Within ωB97X-D3(BJ), the transition state of the gas-phase reaction WF6 + Si(OH)(OSiH3)3 → W(OH)F5 + SiF(OSiH3)3 (singlet path; second reactant: a molecular model of a lone silanol; surface modeled: silica) is found to have an imaginary frequency magnitude of 42 1/cm and a Σq_Hirshfeld (atoms of reactant 1) of 0.00 e.